With DFT-LDA, we obtain for polar Pca2₁ Hf0.5Zr0.5O2 with cation-site fractions of 12.5% Sc and 12.5% Ta (zero stress, single Hf12Zr12Sc4Ta4O64 SQS, single domain, axis 1 ∥ long axis, axis 3 ∥ P (fluorite reference)) (remark: not checked against measurements) a piezoelectric stress coefficient e33 of -1.58 C/m², a piezoelectric stress coefficient e31 of -1.47 C/m², a piezoelectric stress coefficient e32 of -1.55 C/m², a piezoelectric stress coefficient e15 of -0.24 C/m² and a piezoelectric stress coefficient e24 of 0.71 C/m².

With r2SCAN+rVV10, we obtain for polar Pca2₁ ZrO2 with cation-site fractions of 9.38% Sc and 9.38% V (zero stress, single Zr26Sc3V3O64 SQS, single domain, axis 1 ∥ long axis, axis 3 ∥ P (fluorite reference)) (remark: not checked against measurements; functionals disagree widely) a piezoelectric stress coefficient e33 of -0.89 C/m².

Calculations on ZrO2:Lu (Pca2₁, 12.5% cation-site substitution, 3.12% of O sites vacant for charge balance) (zero stress, single Zr28Lu4O62 SQS, single domain, axis 1 ∥ long axis, axis 3 ∥ P (fluorite reference)) with r2SCAN+rVV10 (remark: not checked against measurements; functionals disagree widely) yield a piezoelectric stress coefficient e33 of -0.43 C/m².

Calculations on polar orthorhombic (Pca21) HfO2 with Sn on 3.12% of the cation sites and uncompensated vacancies on 3.12% of the O sites (stress-free, one quasi-random Hf31SnO62 cell, single domain, axis 1 the long one and 3 along the polarization as counted from fluorite) with r2SCAN+rVV10 (remark: not checked against measurements) yield a piezoelectric stress coefficient e33 of -1.30 C/m², a piezoelectric stress coefficient e31 of -1.65 C/m², a piezoelectric stress coefficient e32 of -1.58 C/m², a piezoelectric stress coefficient e15 of -0.26 C/m² and a piezoelectric stress coefficient e24 of 0.57 C/m².

Calculations on wurtzite-type GaN with magnesium substituted on 16.7% and hafnium on 16.7% of the cation sites ((0001) film, -2% biaxial strain, one Ga32Mg8Hf8N48 SQS, single-domain) with DFT-LDA (remark: not checked against measurements) yield a piezoelectric stress coefficient e33 of 1.12 C/m², a piezoelectric stress coefficient e31 of -0.65 C/m², a piezoelectric stress coefficient e15 of -0.42 C/m² and an effective piezoelectric stress coefficient e31,f of a clamped film of -1.10 C/m².

With r2SCAN+rVV10, we obtain for Hf0.5Zr0.5O2:Mg (Pca2₁, 3.12% cation-site substitution, 1.56% of O sites vacant for charge balance) (coherently strained (111) film, -2% biaxial, disorder represented by one Zr16Hf15MgO63 quasirandom cell, single ferroelectric domain, 1-axis long, 3-axis parallel to the fluorite-referenced polarization) (remark: not checked against measurements) a piezoelectric stress coefficient e33 of -1.80 C/m², a piezoelectric stress coefficient e31 of -1.08 C/m², a piezoelectric stress coefficient e32 of -1.68 C/m², a piezoelectric stress coefficient e15 of -0.16 C/m² and a piezoelectric stress coefficient e24 of 0.71 C/m².

With DFT-LDA, we obtain for wurtzite ZnO with Be on 25% of the cation sites ((0001) film at -2% biaxial strain, one quasi-random Zn36Be12O48 cell, single domain) (remark: not checked against measurements; linear only in small strains) a piezoelectric stress coefficient e33 of 0.84 C/m², a piezoelectric stress coefficient e31 of -0.79 C/m², a piezoelectric stress coefficient e15 of -0.56 C/m² and an effective piezoelectric stress coefficient e31,f of a clamped film of -1.15 C/m².

With r2SCAN meta-GGA, we obtain for HfO2:Sr (Pca2₁, 6.25% cation-site substitution, 3.12% of O sites vacant for charge balance) (coherently strained (001) film, 0% biaxial, disorder represented by one Hf30Sr2O62 quasirandom cell, single ferroelectric domain, 1-axis long, 3-axis parallel to the fluorite-referenced polarization) (remark: not checked against measurements) a piezoelectric stress coefficient e33 of -1.26 C/m², a piezoelectric stress coefficient e31 of -1.58 C/m², a piezoelectric stress coefficient e32 of -1.65 C/m², a piezoelectric stress coefficient e15 of -0.39 C/m² and a piezoelectric stress coefficient e24 of 0.44 C/m².

Calculations on wz-BeO with a cation-site Mg concentration of 41.7% (0 GPa, Be28Mg20O48 quasirandom supercell, single configuration, one polar domain) with HSE06 hybrid DFT (remark: not checked against measurements) yield a piezoelectric stress coefficient e33 of 2.04 C/m², a piezoelectric stress coefficient e31 of -0.42 C/m², a piezoelectric stress coefficient e15 of -0.10 C/m² and an effective piezoelectric stress coefficient e31,f of a clamped film of -1.47 C/m².

With r2SCAN meta-GGA, we obtain for HfO2:Ca (Pca2₁, 3.12% cation-site substitution, 1.56% of O sites vacant for charge balance) (coherently strained (001) film, +2% biaxial, disorder represented by one Hf31CaO63 quasirandom cell, single ferroelectric domain, 1-axis long, 3-axis parallel to the fluorite-referenced polarization) (remark: not checked against measurements) a piezoelectric stress coefficient e33 of -2.02 C/m², a piezoelectric stress coefficient e31 of -3.45 C/m², a piezoelectric stress coefficient e32 of -1.99 C/m², a piezoelectric stress coefficient e15 of -0.68 C/m² and a piezoelectric stress coefficient e24 of 0.32 C/m².

Calculations on polar Pca2₁ HfO2 with cation-site fractions of 6.25% La and 3.12% Mo (zero stress, single Hf29La2MoO64 SQS, single domain, axis 1 ∥ long axis, axis 3 ∥ P (fluorite reference)) with r2SCAN meta-GGA (remark: not checked against measurements) yield a piezoelectric stress coefficient e33 of -1.70 C/m², a piezoelectric stress coefficient e31 of -2.86 C/m², a piezoelectric stress coefficient e32 of -1.82 C/m², a piezoelectric stress coefficient e15 of -0.41 C/m² and a piezoelectric stress coefficient e24 of 0.55 C/m².

With GGA-PBEsol, we obtain for ZrO2:Yb (Pca2₁, 12.5% cation-site substitution, 3.12% of O sites vacant for charge balance) (zero stress, single Zr28Yb4O62 SQS, single domain, axis 1 ∥ long axis, axis 3 ∥ P (fluorite reference)) (remark: not checked against measurements; functionals disagree widely) a piezoelectric stress coefficient e33 of -0.41 C/m².

Calculations on wurtzite-type AlN ((0001) thin film under -2% epitaxial strain, equal biaxial, single domain) with r2SCAN+rVV10 (remark: not checked against measurements) yield a piezoelectric stress coefficient e33 of 1.18 C/m², a piezoelectric stress coefficient e31 of -0.71 C/m², a piezoelectric stress coefficient e15 of -0.46 C/m² and an effective piezoelectric stress coefficient e31,f of a clamped film of -1.01 C/m².

With GGA-PBEsol, we obtain for Hf0.5Zr0.5O2:Ca (Pca2₁, 3.12% cation-site substitution, 1.56% of O sites vacant for charge balance) (zero stress, single Zr16Hf15CaO63 SQS, single domain, axis 1 ∥ long axis, axis 3 ∥ P (fluorite reference)) (remark: not checked against measurements) a piezoelectric stress coefficient e33 of -1.28 C/m², a piezoelectric stress coefficient e31 of -1.24 C/m², a piezoelectric stress coefficient e32 of -1.53 C/m², a piezoelectric stress coefficient e15 of -0.19 C/m² and a piezoelectric stress coefficient e24 of 0.68 C/m².

Calculations on wz-Al0.67Sc0.33N with a cation-site La concentration of 16.7% ((0001) film, +3% biaxial strain, one Al24Sc16La8N48 SQS, single-domain) with GGA-PBEsol (remark: not checked against measurements) yield a piezoelectric stress coefficient e33 of 2.90 C/m², a piezoelectric stress coefficient e31 of -0.59 C/m², a piezoelectric stress coefficient e15 of -0.28 C/m² and an effective piezoelectric stress coefficient e31,f of a clamped film of -2.71 C/m².

With GGA-PBEsol, we obtain for wurtzite-type Al0.75Sc0.25N with zinc substituted on 2.08% and hafnium on 2.08% of the cation sites (0 GPa, Al34Sc12HfZnN48 quasirandom supercell, single configuration, one polar domain) (remark: not checked against measurements) a piezoelectric stress coefficient e33 of 2.35 C/m², a piezoelectric stress coefficient e31 of -0.73 C/m², a piezoelectric stress coefficient e15 of -0.29 C/m² and an effective piezoelectric stress coefficient e31,f of a clamped film of -2.09 C/m².